transition-state theory on HSE06-D3(BJ)//r2SCAN+rVV10 run on amorphous HfO2 surface bearing 6.7 OH groups per nm², reaction O-H* + Hf(NMe2)4 → O-Hf(NMe2)3* + HNMe2 (Hf(NMe2)4 = tetrakis(dimethylamido)hafnium) at a full inhibitor layer of 1-octanethiol (bound by OctSH + OH* → C8H17S* + H2O; 4.2 per nm²), less one molecule per cell,, 1.19 nm² cell, gas at 10 Pa (remark: not checked against measurements; a surface atom is drawn up, over an unknown barrier; an unconfirmed saddle; one patch of a glass that a learned potential made; the separated products may be too high; with estimated vibrations) finished: log10 of the net turnover frequency in s⁻¹ at 150 °C, neglecting competing reactions = -19.2, log10 of the net turnover frequency in s⁻¹ at 250 °C, neglecting competing reactions = -16.6, log10 of the net turnover frequency in s⁻¹ at 350 °C, neglecting competing reactions = -14.7
transition-state theory on optB88-vdW//r2SCAN+rVV10 run on bare copper(100), reaction Ru(EtCp)2 → C14H17Ru* + H* (by C-H scission; Ru(EtCp)2 = bis(ethylcyclopentadienyl)ruthenium) at a full inhibitor layer of (dimethylamino)trimethylsilane (bound by SiMe3(NMe2) → SiC5H14N* + ½ H2; 2.0 per nm²), 1.01 nm² cell, gas at 10 Pa (remark: not checked against measurements; assumes that the H is carried off; crowded by its periodic images; with estimated vibrations) finished: log10 of the net turnover frequency in s⁻¹ at 150 °C, neglecting competing reactions = -14.3, log10 of the net turnover frequency in s⁻¹ at 250 °C, neglecting competing reactions = -11.7, log10 of the net turnover frequency in s⁻¹ at 350 °C, neglecting competing reactions = -9.9
transition-state theory on optB88-vdW//r2SCAN+rVV10 run on bare tungsten(110), reaction MoCl5 → MoCl4* + Cl* at a full inhibitor layer of (dimethylamino)dimethyl(3,3,3-trifluoropropyl)silane (bound by SiMe2(C2H4CF3)(NMe2) → SiC6H13NF3* + CH3*; 1.3 per nm²), less one molecule per cell,, 1.48 nm² cell, gas at 10 Pa (remark: not checked against measurements; a higher saddle may lie on the way; an unconfirmed saddle; other bonds change too; with estimated vibrations) finished: log10 of the net turnover frequency in s⁻¹ at 250 °C, neglecting competing reactions = 4.1, log10 of the net turnover frequency in s⁻¹ at 400 °C, neglecting competing reactions = 4.1, log10 of the net turnover frequency in s⁻¹ at 550 °C, neglecting competing reactions = 4.0
transition-state theory on r2SCAN+rVV10 run on bare Ru(0001), reaction C8H17S* + H2O → OctSH + OH* at a full inhibitor layer of 1-octanethiol (bound by OctSH → C8H17S* + ½ H2; 5.7 per nm²), 1.57 nm² cell, gas at 10 Pa (remark: this method missed its lab check on layers' densities and losses; the loss may only thin the layer) finished: log10 of the net turnover frequency in s⁻¹ at 150 °C, neglecting competing reactions = -23.5, log10 of the net turnover frequency in s⁻¹ at 250 °C, neglecting competing reactions = -17.4, log10 of the net turnover frequency in s⁻¹ at 350 °C, neglecting competing reactions = -13.2, log10 of the net turnover frequency in s⁻¹ at 450 °C, neglecting competing reactions = -10.4
transition-state theory on r2SCAN+rVV10 run on α-cristobalite SiO2(101) with 4.9 NH2 per nm², reaction N-H* + MoOCl4 → N-MoCl4(OH)*, 1.63 nm² cell, gas at 10 Pa (remark: this method missed its lab check on sticking probabilities; includes a surface proton's move; other bonds change too; the product can fall back, so it assumes a further step that takes 1 s; the saddle may be that of another motion; the slab has a lower form; the surface is metastable, as it has a lower form; with estimated vibrations) finished: log10 of the net turnover frequency in s⁻¹ at 150 °C, neglecting competing reactions = -16.9, log10 of the net turnover frequency in s⁻¹ at 250 °C, neglecting competing reactions = -16.0, log10 of the net turnover frequency in s⁻¹ at 350 °C, neglecting competing reactions = -15.8, log10 of the net turnover frequency in s⁻¹ at 450 °C, neglecting competing reactions = -15.6
transition-state theory on rev-vdW-DF2//r2SCAN+rVV10 run on bare TiN(100), reaction MoCl5 → MoCl4* + Cl* at a full inhibitor layer of 1,3-diisopropylimidazol-2-ylidene (bound by IiPr → C9H15N2* + ½ H2; 1.7 per nm²), less one molecule per cell,, 1.78 nm² cell, gas at 10 Pa (remark: not checked against measurements; its electronic state is in doubt; the product can fall back, so it assumes a further step that takes 1 s; with estimated vibrations) finished: log10 of the net turnover frequency in s⁻¹ at 250 °C, neglecting competing reactions = 1.3, log10 of the net turnover frequency in s⁻¹ at 400 °C, neglecting competing reactions = 1.1, log10 of the net turnover frequency in s⁻¹ at 550 °C, neglecting competing reactions = 1.0